Calculated properties

r²SCAN+rVV10 predicts that PdAuBi3 (space group Pm, No. 6) has a density of 12.22 g/cm³, an energy above competing phases of 49 meV/atom, a cohesive energy of 3.27 eV/atom and a states at Fermi level of 0.45 per eV per atom.

DFT (r2SCAN) predicts that Sn3Ge5S12 (space group P2_1, No. 4) has a density of 3.45 g/cm³, an energy above competing phases of 8 meV/atom and a cohesive energy of 3.65 eV/atom.

DFT (r2SCAN) predicts that Nb8Ga3C7 (space group R-3m, No. 166) has a density of 7.32 g/cm³, an energy above competing phases of 27 meV/atom, a cohesive energy of 6.84 eV/atom and a states at Fermi level of 0.34 per eV per atom.

DFT-PBEsol predicts that LaScGe (space group I4/mmm, No. 139) has a density of 5.72 g/cm³, an energy above competing phases of 9 meV/atom and a states at Fermi level of 1.35 per eV per atom.

DFT (r2SCAN) predicts that Pt5Si9 (space group P6_3/mmc, No. 194) has a density of 9.13 g/cm³, an energy above competing phases of 24 meV/atom, a cohesive energy of 5.50 eV/atom and a states at Fermi level of 0.17 per eV per atom.

r²SCAN+rVV10 predicts that BaBeSi (space group P6_3/mmc, No. 194) has a density of 4.00 g/cm³, an energy above competing phases of 127 meV/atom, a cohesive energy of 3.89 eV/atom and a states at Fermi level of 0.34 per eV per atom.

DFT (r2SCAN) gives Na7Li (space group Fm-3m, No. 225) a density of 0.99 g/cm³, an energy above competing phases of 17 meV/atom, a cohesive energy of 1.12 eV/atom and a states at Fermi level of 0.46 per eV per atom.

DFT (r2SCAN) predicts that Er4WN4 (space group P4/nmm, No. 129) has a density of 11.79 g/cm³, an energy above competing phases of 54 meV/atom and a states at Fermi level of 0.11 per eV per atom.

DFT (r2SCAN) predicts that Y3NiBi3 (space group I-4m2, No. 119) has a density of 8.11 g/cm³, an energy above competing phases of 26 meV/atom, a cohesive energy of 4.35 eV/atom and a states at Fermi level of 0.13 per eV per atom.

DFT (r2SCAN) gives La2CdAs4 (space group Cm, No. 8) a density of 6.38 g/cm³, a cohesive energy of 3.99 eV/atom and a states at Fermi level of 0.108 per eV per atom.

DFT (r2SCAN) predicts that Li4MgIn2GeTe4S4 (space group P-42m) has a density of 3.90 g/cm³, an energy above competing phases of 73 meV/atom and a cohesive energy of 3.27 eV/atom.

r²SCAN+D4 predicts that YSc3Hf5Ge8Se24 (space group Cm, No. 8) has a density of 5.71 g/cm³ and an energy above competing phases of 37 meV/atom.

DFT (r2SCAN) predicts that W3ReSi8 (space group P4/mmm, No. 123) has a density of 10.01 g/cm³, a cohesive energy of 6.03 eV/atom and a states at Fermi level of 0.167 per eV per atom.

DFT (r2SCAN) gives SnGe2 (space group P-3m1, No. 164) a density of 5.44 g/cm³, an energy above competing phases of 58 meV/atom, a cohesive energy of 3.62 eV/atom and a states at Fermi level of 0.05 per eV per atom.

DFT (r2SCAN) gives BaPdSnSe4 (space group I4/mcm, No. 140) a density of 5.17 g/cm³, an energy above competing phases of 25 meV/atom and a cohesive energy of 3.77 eV/atom.

DFT (r2SCAN) gives Li5GaGe2O8 (space group P2_1, No. 4) a density of 3.63 g/cm³, an energy above competing phases of 20 meV/atom and a cohesive energy of 4.71 eV/atom.

DFT (r2SCAN) gives PdTiF6 (space group R-3, No. 148) a density of 4.12 g/cm³, an energy above competing phases of -34 meV/atom and a cohesive energy of 4.58 eV/atom.

DFT (r2SCAN) predicts that U2SbN2 (space group I4/mmm, No. 139) has a density of 11.04 g/cm³, an energy above competing phases of -167 meV/atom, a cohesive energy of 6.10 eV/atom and a states at Fermi level of 0.47 per eV per atom. Measurements on it find a density of 11.116 g/cm³ ((Na0.25Bi0.75)2O2Cl type, X-ray density).

DFT (r2SCAN) predicts that V6Rh27Cd17Zn12Ge (space group Fmm2, No. 42) has a density of 10.08 g/cm³, an energy above competing phases of 49 meV/atom, a cohesive energy of 3.76 eV/atom and a states at Fermi level of 0.40 per eV per atom.

r²SCAN+rVV10 predicts that SnAs3 (space group R-3m, No. 166) has a density of 5.51 g/cm³, an energy above competing phases of 53 meV/atom, a cohesive energy of 3.17 eV/atom and a states at Fermi level of 0.25 per eV per atom.

DFT (r2SCAN) gives AlTiNbO6 (space group Cmmm, No. 65) a density of 4.71 g/cm³, an energy above competing phases of 42 meV/atom and a cohesive energy of 6.66 eV/atom.

DFT (r2SCAN) gives MgZnAl2As2Te2 (space group Pmc2_1, No. 26) a density of 4.29 g/cm³, an energy above competing phases of 71 meV/atom and a cohesive energy of 3.23 eV/atom.

r²SCAN+U+rVV10 gives Cu5Al5GeO12 (space group P2/m, No. 10) a density of 5.02 g/cm³ and an energy above competing phases of 33 meV/atom.

DFT (r2SCAN) predicts that Ag7MnTiV7O8F32 (space group P1, No. 1) has a density of 4.47 g/cm³, an energy above competing phases of 20 meV/atom and a cohesive energy of 4.55 eV/atom.

DFT (r2SCAN) gives LaTa2VO9 (space group P2_1, No. 4) a density of 7.02 g/cm³, an energy above competing phases of 61 meV/atom and a cohesive energy of 6.98 eV/atom.

r²SCAN+rVV10 predicts that Sc4AsSe3 (space group I4/mmm, No. 139) has a density of 5.05 g/cm³, an energy above competing phases of 11 meV/atom, a cohesive energy of 5.32 eV/atom and a states at Fermi level of 0.45 per eV per atom.

DFT (r2SCAN) predicts that Rb2YPd5As2 (space group Cmcm, No. 63) has a density of 6.90 g/cm³, an energy above competing phases of 3 meV/atom, a cohesive energy of 3.87 eV/atom and a states at Fermi level of 0.36 per eV per atom.

DFT (r2SCAN) predicts that Rh2MnSi (space group Fm-3m, No. 225) has a density of 9.12 g/cm³, an energy above competing phases of -16 meV/atom, a cohesive energy of 5.44 eV/atom and a states at Fermi level of 0.27 per eV per atom.

DFT (r2SCAN) predicts that Cs5Mo4AsO16 (space group P-1) (no spin) has a density of 4.29 g/cm³ and a cohesive energy of 5.00 eV/atom.

DFT (r2SCAN) predicts that TaPt4 (space group I4/m, No. 87) has a density of 20.49 g/cm³, an energy above competing phases of 58 meV/atom, a cohesive energy of 6.73 eV/atom and a states at Fermi level of 0.98 per eV per atom.

r²SCAN+rVV10 gives CaY3ZnGaSe8 (space group Pmn2_1, No. 31) a density of 4.63 g/cm³, an energy above competing phases of 22 meV/atom and a cohesive energy of 4.70 eV/atom.

DFT (r2SCAN) gives L12 NbCo3 a density of 9.43 g/cm³, a cohesive energy of 5.16 eV/atom and a states at Fermi level of 0.672 per eV per atom.